Calculated properties

Compound	Space group	Functional	Result
LaTe3	Cmcm	rev-vdW-DF2	total magnetic moment per atom 0.0 μB/atom
Ni5Al3	Cmmm	r²SCAN	mean atomic volume 11 Å³/atom
Ti6N5(101) slab	C2/m	r²SCAN	γ_surf 1.7 J/m^2
Ba8Ni7SnF32	P1	r²SCAN+U	ΔE_f -3.3 eV/atom
HfZr3C4	Pm-3m	GGA-PBEsol	ΔE_f -0.9 eV/atom
CdGeP2 chalcopyrite(110) slab	-	r²SCAN	ionization energy 5.6 eV
MnP-type PtGe	-	GGA-PBEsol	mean surface energy of the equilibrium morphology 1.178 J/m^2; Wulff area fraction of the main facet family 33 %; flatness of the minimum-surface-energy crystal shape 1.14; elongation of the equilibrium crystal habit 1; degree of sphericity of the equilibrium crystal habit 0.94; formation energy of a 5 nm nanoparticle -0.354 eV/atom
Y2Pt4AlSi3(001) slab	P-4m2	RPBE	DFT (RPBE) adsorption energy for C* 2.72 eV; DFT (RPBE) adsorption energy for O* -1.78 eV; RPBE adsorption energy difference E_ads(C) − E_ads(O) 4.51 eV